monoclinic Pd4AgO8 in C2/m
functional: AM05
remark: doubtful: it includes the strain energy of another functional's geometry
ΔEf: -0.3 eV per atom

monoclinic In3Ga3SSe5 in Cm
functional: r2SCAN+rVV10
ΔEf: -0.7 eV per atom

cubic antiperovskite Ca3SnO
functional: SevenNet-l3i5 (machine-learned potential)
ΔEf: -1.6 eV per atom

HfTi2Fe3Rh3Ga3 in Imm2
functional: OFR2
remark: doubtful: it includes the strain energy of another functional's geometry
ΔEf: -0.6 eV per atom

La2YIn3Se5S in P1
functional: SOGGA
remark: doubtful: it includes the strain energy of another functional's geometry
ΔEf: -1.2 eV per atom

orthorhombic RhCu6Ag2 in Imm2
functional: r2SCAN+SOC
remark: doubtful: it includes the strain energy of another functional's geometry
ΔEf: 0.1 eV per atom

cubic RbKNaCuF6 in F-43m
functional: SevenNet-l3i5 (machine-learned potential)
ΔEf: -2.4 eV per atom

cubic potassium trifluoroargentate(II) in Pm-3m
functional: r²SCAN
ΔEf: -2.1 eV per atom

tetragonal MnGa3 in P42/mnm
functional: vdW-DF2
remark: doubtful: it includes the strain energy of another functional's geometry
ΔEf: 0.1 eV per atom

Ge2SbSe3 in P21/m
functional: r2SCAN+SOC
remark: doubtful: it includes the strain energy of another functional's geometry
ΔEf: -0.1 eV per atom

trigonal AuCu2InSn4 in P-3m1
functional: GGA-PBEsol
ΔEf: -0.1 eV per atom

hexagonal LaCuGa in P-62m
functional: HSE
remark: doubtful: it includes the strain energy of another functional's geometry
ΔEf: -0.5 eV per atom

hexagonal Hf2NiAsP in P63/mmc
functional: HSE
remark: doubtful: it includes the strain energy of another functional's geometry
ΔEf: -1.2 eV per atom

rhombohedral Sc4In3N7 in R3
functional: rSCAN
ΔEf: -1.2 eV per atom

hexagonal YNb2B6 in P6/mmm
functional: PET-OMat-S (machine-learned potential)
ΔEf: -0.7 eV per atom

tetragonal VWFe2 in P4/mmm
functional: GGA-PBEsol
ΔEf: -0.1 eV per atom

SrSbO2Cl in P21/m
functional: WC
remark: doubtful: it includes the strain energy of another functional's geometry
ΔEf: -2.1 eV per atom

tetragonal Sn3PbSSe2Te in I4/mmm
functional: PET-MAD-S 1.6 (machine-learned potential)
ΔEf: -0.4 eV per atom

orthorhombic Pd4Ag in Immm
functional: HSE
remark: doubtful: it includes the strain energy of another functional's geometry
ΔEf: 0.0 eV per atom

tetragonal Pd7BiTe2 in I4/mmm
functional: MS-PBEl
remark: doubtful: it includes the strain energy of another functional's geometry
ΔEf: -0.3 eV per atom

monoclinic Sb2OSSe in C2/m
functional: rVV10
ΔEf: -0.7 eV per atom

rhombohedral LaNi2Ga in R-3m
functional: HSE
remark: doubtful: it includes the strain energy of another functional's geometry
ΔEf: -0.5 eV per atom

monoclinic ScIrO4 in P21/c
functional: MS-PBEl
remark: doubtful: it includes the strain energy of another functional's geometry
ΔEf: -1.7 eV per atom

monoclinic Y2Ru4BCP2 in C2/m
functional: GGA-PBEsol
ΔEf: -0.7 eV per atom

In2AlAs2Sb in Cm
functional: WC
remark: doubtful: it includes the strain energy of another functional's geometry
ΔEf: -0.2 eV per atom

tetragonal Ru5Pt4 in I4/mmm
functional: mBEEF
remark: doubtful: it includes the strain energy of another functional's geometry
ΔEf: 0.0 eV per atom

monoclinic In2S2Se in C2/c
functional: GGA-PBEsol
ΔEf: -0.5 eV per atom

tetragonal Zr4Ti4CuAg3 in I4mm
functional: r²SCAN
ΔEf: 0.0 eV per atom

monoclinic HfPtSe2Te2 in Cm, freestanding sheet, 1L
functional: rVV10
ΔEf: -0.5 eV per atom

CaPdPtGe2 in P4/nmm
functional: PET-MAD-S 1.6 (machine-learned potential)
ΔEf: -0.8 eV per atom

hexagonal SnSiO4 in P63
functional: WC
remark: doubtful: it includes the strain energy of another functional's geometry
ΔEf: -2.0 eV per atom

rhombohedral MgSc4AgZn2 in R-3m
functional: HSE
remark: doubtful: it includes the strain energy of another functional's geometry
ΔEf: -0.3 eV per atom